Simulation summary

The (11-20) surface of rhombohedral Li<sub>2</sub>BiNbO<sub>6</sub> in No. 148 (5.3 Å thick film) was studied in PBE, where its E<sub>surf</sub> equals 0.74 J m-2.
Within r²SCAN, the (0001) surface of hexagonal Nb<sub>3</sub>Te<sub>4</sub> in No. 176 (7.3 Å thick film) (remark: doubtful: it includes the strain energy of another functional's geometry) is found to have an E<sub>surf</sub> of 0.82 J m-2.
The (110) surface of rock-salt YSb (8.7 Å thick film) was studied in PBEsol, where its E<sub>surf</sub> equals 1.15 J m-2.
Within PBEsol, the (11-20) surface of rhombohedral MgCdTe<sub>2</sub> in No. 160 (7.0 Å thick film) is found to have an E<sub>surf</sub> of 0.37 J m-2.
Within PBE, the (11-20) surface of HfMoCN in P3m1 (8.9 Å film) (remark: doubtful: it includes the strain energy of another functional's geometry) is found to have an E<sub>surf</sub> of 2.60 J m-2.
The (110) surface of tetragonal CoNiAl<sub>2</sub> in No. 123 (4.0 Å thick film) was studied in PBEsol, where its E<sub>surf</sub> equals 2.17 J m-2.
Experiment gives Cu (Fm-3m) a mean surface energy of 1.65 J/m² (solid-vapour). Within MACE-MPA-0 (machine-learned potential), the (111) surface of fcc Cu (4.1 Å thick film) is found to have an E<sub>surf</sub> of 1.24 J m-2.
In the lab, Ag (Fm-3m) shows a mean surface energy of 1.14 J/m² (crystal-vapour). The (0001) surface of 4H-Ag in No. 194 (11.7 Å thick film) was studied in SCC-DFTB (tight binding), where its E<sub>surf</sub> equals 1.08 J m-2.
Within r²SCAN, the (001) surface of tetragonal ZrTi<sub>4</sub>N<sub>5</sub> in No. 87 (6.4 Å thick film) is found to have an E<sub>surf</sub> of 1.43 J m-2.
The (100) surface of orthorhombic SrSi in No. 63 (9.4 Å thick film) was studied in rev-vdW-DF2 (remark: doubtful: it includes the strain energy of another functional's geometry), where its E<sub>surf</sub> equals 1.04 J m-2.
The (11-20) surface of rhombohedral In<sub>2</sub>PSb in No. 166 (4.0 Å thick film) was studied in MACE-MPA-0 (machine-learned potential), where its E<sub>surf</sub> equals 0.30 J m-2.
The (11-20) surface of rhombohedral RuCoSi<sub>2</sub>Sb<sub>2</sub> in No. 160 (4.2 Å thick film) was studied in SevenNet-l3i5 (machine-learned potential), where its E<sub>surf</sub> equals 0.74 J m-2.
The (11-20) surface of rhombohedral Ga<sub>2</sub>AsBi in No. 160 (4.2 Å thick film) was studied in vdW-DF-cx (remark: doubtful: it includes the strain energy of another functional's geometry), where its E<sub>surf</sub> equals 0.45 J m-2.
The (010) surface of monoclinic LiPbOI in No. 12 (10.1 Å thick film) was studied in PBE, where its E<sub>surf</sub> equals 0.17 J m-2.
The (001) surface of pyrite-type PdSb<sub>2</sub> (6.5 Å thick film) was studied in SevenNet-l3i5 (machine-learned potential), where its E<sub>surf</sub> equals 0.54 J m-2.
The (111) surface of L12 AuCu3 in Pm-3m (6.4 Å film) was studied in MACE-MPA-0 (machine-learned potential), where its E<sub>surf</sub> equals 0.98 J m-2.
Within PBE, the (010) surface of monoclinic Ge<sub>2</sub>STe in No. 8 (12.1 Å thick film) is found to have an E<sub>surf</sub> of 0.22 J m-2.
The (100) surface of tetragonal In<sub>2</sub>Ga<sub>3</sub>PAs<sub>4</sub> in No. 119 (4.1 Å thick film) was studied in TPSS (remark: doubtful: it includes the strain energy of another functional's geometry), where its E<sub>surf</sub> equals 0.42 J m-2.
The (110) surface of Ag4WO4 in I4/mmm (9.9 Å film) was studied in revTPSS (remark: doubtful: it includes the strain energy of another functional's geometry), where its E<sub>surf</sub> equals 0.36 J m-2.
The (100) surface of IrNiSi2 in Pmn21 (3.5 Å film) was studied in PBE, where its E<sub>surf</sub> equals 1.79 J m-2.
The (001) surface of wolframite-type ScTaO4 in P2/c (5.1 Å film) was studied in PET-MAD-S 1.6 (machine-learned potential), where its E<sub>surf</sub> equals 1.38 J m-2.
The (010) surface of monoclinic WMoC<sub>2</sub>S<sub>2</sub> in No. 8 (3.7 Å thick film) was studied in LDA, where its E<sub>surf</sub> equals -0.06 J m-2.
The (100) surface of trirutile-type MgTa<sub>2</sub>O<sub>6</sub> (9.5 Å thick film) was studied in PBEsol, where its E<sub>surf</sub> equals 1.21 J m-2.
The (0001) surface of Rh2O3 in R-3c (9.3 Å film) was studied in PBE, where its E<sub>surf</sub> equals 1.19 J m-2.